Simulation summary

Mo2Ge (space group P-3m1) was studied in DFT-PBEsol, where its N(E) within ~0.2 eV of E_F equals 0.741 states/eV per atom, its mean magnitude of the group velocity on the Fermi surface equals 5.627 10⁵ m/s, its directionally averaged bare plasma frequency equals 7.250 eV, its in-plane Drude plasma frequency equals 6.846 eV, its free-carrier plasma energy in the c direction equals 7.996 eV and its direction-averaged ρλ equals 6.098 10⁻¹⁶ Ω m². Within GAM, Zr6WPt (space group I4/mmm) (-1.6% uniaxial strain along [110]) is found to have a N(E) within ~0.2 eV of E_F of 1.270 states/eV per atom, an elastic strain energy of 2.451 meV per atom and a uniaxial stress (+ tensile, − compressive) of -2.113 GPa. Within rVV10+SOC, the Cr-Au compound CrAu₃ (space group Pm3̄m) is found to have a N(E) within ~0.2 eV of E_F of 0.491 states/eV per atom, a largest on-site spin moment of 3.795 Bohr magnetons and a largest orbital moment magnitude on any atom of 0.035 Bohr magnetons. Within BEEF-vdW, the Sc-Hf-Cu compound Sc₂HfCu (space group P4/mmm) (+1% strain applied along the [001] axis) is found to have a N(E) within ~0.2 eV of E_F of 1.112 states/eV per atom, a mean magnitude of the group velocity on the Fermi surface of 2.579 10⁵ m/s, an elastic strain energy of 0.473 meV per atom and a uniaxial stress (+ tensile, − compressive) of 0.775 GPa. Ge3Al5 (space group Cmmm) was studied in DFT (LDA) (remark: doubtful), where its N(E) within ~0.2 eV of E_F equals 0.405 states/eV per atom. Within DFT-r2SCAN, the tungsten vanadium carbide W₃VC₄ (space group Amm2) is found to have a N(E) within ~0.2 eV of E_F of 0.447 states/eV per atom. Ba2AgCu (space group R3m) was studied in BEEF-vdW, where its N(E) within ~0.2 eV of E_F equals 0.736 states/eV per atom and its mean magnitude of the group velocity on the Fermi surface equals 3.488 10⁵ m/s. the Ta-Tl compound Ta₂Tl (space group I4/mmm) was studied in DFT (LDA), where its N(E) within ~0.2 eV of E_F equals 0.713 states/eV per atom and its mean magnitude of the group velocity on the Fermi surface equals 3.930 10⁵ m/s. moncheite (PtTe₂) (shear strain of +0.75% between the [11̄00] and [112̄0] directions) was studied in vdW-DF3-opt2, where its N(E) within ~0.2 eV of E_F equals 0.425 states/eV per atom, its mean magnitude of the group velocity on the Fermi surface equals 5.552 10⁵ m/s, its elastic strain energy equals 0.228 meV per atom and its shear stress τ equals 0.387 GPa. TaIr3 (space group P63/mmc) was studied in vdW-DF3-opt2, where its N(E) within ~0.2 eV of E_F equals 0.378 states/eV per atom. Within HISS, the Lu-Cu-Cd compound LuCuCd (space group P6₃/mmc) is found to have a N(E) within ~0.2 eV of E_F of 0.452 states/eV per atom. Within HISS+SOC, the Zn-Au-Sn compound ZnAu₂Sn (space group Fm3̄m) is found to have a N(E) within ~0.2 eV of E_F of 0.393 states/eV per atom and a mean magnitude of the group velocity on the Fermi surface of 11.16 10⁵ m/s.